Simulation summary

According to DFT-HSE06, P on O's site in alpha-Al2O3 in R-3c (neutral, 1 unpaired electron) has an on-site force constant of P along the softest direction of 9.3 eV/Å², a P self-force constant in the principal direction of intermediate stiffness of 28.0 eV/Å² and an on-site spring constant k_max of phosphorus in the direction of greatest stiffness of 39.5 eV/Å².
According to DFT-HSE06, interstitial Ti in monoclinic HfO2 in P21/c (charge -1, spin 1/2, about C1 symmetry, nucleus: O with 4 Hf at 2.10 to 2.25 Å, 3.24 Å from the atom with the most spin) has a ¹⁷O principal hyperfine coupling constant (smallest in magnitude) of -12.8 MHz, an intermediate-magnitude principal value of the ¹⁷O hyperfine tensor of -12.9 MHz, a ¹⁷O HFC principal value Aii (greatest in magnitude) of -23.6 MHz and a core spin-polarisation contribution to A_iso(¹⁷O) of 2.25 MHz.